According to SCAN, NiCuAl (P3m1) has a D(E) averaged from about 0.2 eV below to about 0.2 eV above EF of 0.518 states/eV per atom and a Fermi-surface average of vF of 5.078 10⁵ m/s. According to DFT (LDA), V₂CO₂ (I-4m2, #119) has a D(E) averaged from about 0.2 eV below to about 0.2 eV above EF of 0.830 states/eV per atom, a spin polarization near the Fermi level of 28.06 % and a largest on-site spin moment of 0.180 Bohr magnetons. At the DFT-r2SCAN level, the (001) surface of TiCoSi (Pnma) (6.9 Å film) shows a D(E) averaged from about 0.2 eV below to about 0.2 eV above EF of 1.044 states/eV per atom. According to DFT-r2SCAN, LaPd₂Sb₂ (P4/nmm, #129) has a D(E) averaged from about 0.2 eV below to about 0.2 eV above EF of 0.334 states/eV per atom. According to DFT-PBE, a (10-10) slab of AuSn (about 8 Å thick, with Cu for the outermost Sn) has a D(E) averaged from about 0.2 eV below to about 0.2 eV above EF of 0.298 states/eV per atom. At the DFT-PBEsol level, a (0001)-oriented surface of TaGe₂ (P6₂22, #180) (13.5 Å film) shows a D(E) averaged from about 0.2 eV below to about 0.2 eV above EF of 0.633 states/eV per atom. According to DFT-r2SCAN, a (110) slab of Cu (about 9 Å thick, with Au for the outermost Cu) (remark: doubtful) has a D(E) averaged from about 0.2 eV below to about 0.2 eV above EF of 0.272 states/eV per atom. According to DFT (LDA), the (001) surface of NiAl2 (Immm) (4.0 Å film) has a D(E) averaged from about 0.2 eV below to about 0.2 eV above EF of 0.723 states/eV per atom. At the PBE+D3(BJ) level, VSe₂ (P-3m1, #164) shows a D(E) averaged from about 0.2 eV below to about 0.2 eV above EF of 0.649 states/eV per atom, a Fermi-surface average of vF of 3.304 10⁵ m/s, a spin polarization near the Fermi level of -0.90 % and a largest on-site spin moment of 0.476 Bohr magnetons. At the DFT-r2SCAN level, the (100) surface of NiCu2 (Immm) (3.7 Å film) (remark: doubtful) shows a D(E) averaged from about 0.2 eV below to about 0.2 eV above EF of 0.797 states/eV per atom. At the DFT-PBE level, a (001)-oriented surface of rocksalt HfN (Fm-3m, #225) (11.3 Å film) shows a D(E) averaged from about 0.2 eV below to about 0.2 eV above EF of 0.328 states/eV per atom. At the DFT-r2SCAN level, a (110)-oriented surface of ordered RuGe₀.₅Si₀.₅ (P4/mmm, #123) (8.3 Å film) shows a D(E) averaged from about 0.2 eV below to about 0.2 eV above EF of 0.386 states/eV per atom. According to DFT-PBE, the (11-20) surface of HfWC (P3m1) (4.6 Å film) has a D(E) averaged from about 0.2 eV below to about 0.2 eV above EF of 0.560 states/eV per atom. At the PBE+D3 level, a (11-20)-oriented surface of HgIn (R-3m, #166) (9.3 Å film) shows a D(E) averaged from about 0.2 eV below to about 0.2 eV above EF of 0.428 states/eV per atom. At the WC level, the (100) surface of D022 VPd3 (I4/mmm) (3.8 Å film) shows a D(E) averaged from about 0.2 eV below to about 0.2 eV above EF of 1.191 states/eV per atom, a spin polarization near the Fermi level of 38.92 % and a largest on-site spin moment of 1.650 Bohr magnetons. At the DFT-PBE level, a (110)-oriented surface of HfZr₂N₃ (I4/mmm, #139) (4.6 Å film) shows a D(E) averaged from about 0.2 eV below to about 0.2 eV above EF of 0.473 states/eV per atom.